{"formula": "CaBi2Te4", "sg": "R-3m", "xc": "HSE06", "calculated minimum vertical gap between the valence and conduction bands [eV]": 1.42, "calculated band gap with SOC [eV]": 0.37}
{"formula": "HgAuK₂", "sg": "P2₁/m", "xc": "r2SCAN", "net magnetic moment μ [Bohr magnetons per atom]": 0.00}
{"formula": "Cs₂GeO₂Se", "sg": "P2₁/c", "xc": "HSE06", "calculated energy band gap [eV]": 3.90}
{"formula": "(11-2)-oriented Hf₃As surface", "sg": "C2/c", "xc": "r2SCAN", "E_surf [J m⁻²]": 1.94}
{"formula": "Ta2CuGa3", "sg": "P63/mmc", "case": "(10-11) surface", "xc": "r2SCAN", "vacuum work function [eV]": 4.37}
{"formula": "cubic silver oxide", "sg": "Pn-3m", "case": "ISPIN = 1", "observed": "Ag2O (Pn-3m): density 7.143 g/cm³", "xc": "r²SCAN+U", "density ρ [g/cc]": 7.15}
{"formula": "CuKSe", "sg": "P6₃/mmc", "xc": "r2SCAN", "net magnetic moment μ [Bohr magnetons per atom]": 0.00}
{"formula": "Ba3SeO6", "sg": "C2/m", "xc": "r2SCAN", "density ρ [g/cc]": 6.15, "decomposition energy ΔE_d (compound minus competing phases) [meV/atom]": 2, "E_coh per atom [eV atom⁻¹]": 4.79}
{"formula": "RuHf₇Ba₁₆O₃₂", "sg": "P4/mmm", "xc": "PBE0", "remark": "the magnetic order is undecided", "maximum on-site magnetic moment [Bohr magnetons]": 1.15, "μ_0M [T]": 0.03}
{"formula": "(0001)-oriented IrY₃O₆ surface", "sg": "R-3", "xc": "r2SCAN", "remark": "may be polar", "E_surf [J m⁻²]": 1.33}
{"formula": "(001)-oriented Zn₅Ir₆Si surface", "sg": "Immm", "xc": "RPBE", "energy of adsorption of OH (GGA-RPBE) [eV]": 0.30, "chlorine adsorption energy calculated with the RPBE functional [eV]": -0.65, "RPBE adsorption energy of Cl relative to that of OH [eV]": -0.951}
{"formula": "Ta₂₇N₂₈", "sg": "P-6m2", "case": "ISPIN = 1", "xc": "r2SCAN", "enthalpy of formation [eV atom⁻¹]": -1.18}
{"formula": "BeZn₄S₅", "sg": "I-4m2", "xc": "HSE06", "calculated energy band gap [eV]": 3.75}
{"formula": "InSc₇Ag₈Cs₁₆Br₄₈", "sg": "Fm-3m", "xc": "HSEsol", "calculated energy band gap [eV]": 3.19}
{"formula": "TaBi₈Sb₇O₃₂", "sg": "P-1", "xc": "r2SCAN", "atomic volume [A^3/atom]": 13.3}
{"formula": "(110)-oriented orthorhombic Cu₈GeS₆ surface", "xc": "r2SCAN", "E_surf [J m⁻²]": 0.29}
{"formula": "(10-10)-oriented Fe₃Li₂SbO₈ surface", "sg": "P6₃mc", "xc": "the study of adsorption in HSE06+D4 (starting from r²SCAN's structures)", "adsorption energy E_ads of OH calculated using HSE06 with the D4 dispersion correction [eV]": 1.407}
{"formula": "potassium tellurate", "sg": "I4/mmm", "xc": "HSE06", "calculated minimum vertical gap between the valence and conduction bands [eV]": 3.80}
{"formula": "Fe₃ZrGe₂", "sg": "Pmmn", "xc": "r2SCAN", "maximum on-site magnetic moment [Bohr magnetons]": 2.99, "μ_0M [T]": 0.81, "magnitude of the spin polarisation of the Fermi-level density of states [%]": 0.00, "min(E_non-FM) − E_FM [meV per magnetic atom]": -31}
{"formula": "AlAgSeS", "sg": "I2₁2₁2₁", "xc": "r²SCAN+rVV10", "enthalpy of formation [eV atom⁻¹]": -0.80}
{"formula": "Al₄Co₂Fe", "sg": "I4/mmm", "xc": "r2SCAN", "net magnetic moment μ [Bohr magnetons per atom]": 0.03}
{"formula": "Ca2MoO5", "sg": "C2", "case": "gap: HSE06, wavelength: 589, thickness: 500", "xc": "r²SCAN with independent particles and HSE06's gap, at 589 nm", "index of refraction at λ = 589 nm (if hν is below the direct bandgap)": 2.01, "Δn at 589 nm (for hν < direct E_g)": 0.164}
{"formula": "Ni2PdSb6", "sg": "P-31m", "xc": "r²SCAN+rVV10", "surface energy γ of the lowest-energy face in its most stable termination [J m⁻²]": 0.66, "electron work function for the energetically most favorable surface orientation and termination [eV]": 4.27}
{"formula": "(101)-oriented Zr₃S surface", "sg": "P4₂/n", "xc": "r²SCAN+rVV10", "E_surf [J m⁻²]": 1.87}
{"formula": "ZnNi₆Mn", "sg": "P4/mmm", "xc": "r2SCAN", "density ρ [g/cc]": 8.87, "decomposition energy ΔE_d (compound minus competing phases) [meV/atom]": 14, "E_coh per atom [eV atom⁻¹]": 4.23, "density of states at the Fermi level [per eV per atom]": 0.58}
{"formula": "wurtzite GaN", "sg": "P63mc", "case": "interstitial F", "xc": "the study of a defect in DD-RSH-CAM (with r²SCAN's lattice and size correction)", "E_C − E_D (DD-RSH-CAM) [eV]": 2.55, "defect acceptor level above the VBM (DD-RSH-CAM) [eV]": 1.08, "min(E_T − E_V, E_C − E_T) for the deepest defect level in DD-RSH-CAM [eV]": 1.08}
{"formula": "LuAgGe", "sg": "P-62m", "case": "(21-31) surface", "xc": "r2SCAN", "E_surf [J m⁻²]": 1.40}
{"formula": "(01-11)-oriented AlInN₂ surface", "sg": "P3m1", "xc": "r²SCAN+rVV10", "remark": "may be polar", "E_surf [J m⁻²]": 2.15}
{"formula": "cesium hexafluorobismuthate", "sg": "R-3", "xc": "an optimally tuned hybrid with spin-orbit coupling", "calculated energy band gap [eV]": 7.78}
{"formula": "potassium tetrafluoromanganate(III)", "sg": "P2₁/c", "xc": "r2SCAN", "density ρ [g/cc]": 3.29, "decomposition energy ΔE_d (compound minus competing phases) [meV/atom]": 14, "E_coh per atom [eV atom⁻¹]": 4.25}
{"formula": "indium disilicate", "sg": "C2/m", "xc": "HSE06", "calculated energy band gap [eV]": 4.77}
{"formula": "W₃Sn₄CoCu₂₄S₃₂", "sg": "I-42m", "xc": "r2SCAN", "density ρ [g/cc]": 5.07, "decomposition energy ΔE_d (compound minus competing phases) [meV/atom]": 44, "E_coh per atom [eV atom⁻¹]": 4.01, "density of states at the Fermi level [per eV per atom]": 0.15}